First-principles data

compound; symmetry; case; theory; remark; near-Fermi-level density of states (DOS, window half-width ≈ 0.4 eV) [states/eV per atom]
MoWTe4; -; phosphorus atom occupying a tellurium lattice site (site 2 of 4) in a sheet, 4.17% P; DFT (PBE); -; 0.263
theta-Al2Cu; I4/mcm; Zn substituting for Al, 1 in 16; DFT (PBE); -; 0.360
Pt2SSe3; P3m1; Sb substituting for S, 1 in 4; PBE+D3(BJ); -; 0.246
rhombohedral CdNaO2; #166; -; DFT (PBE); doubtful; 0.925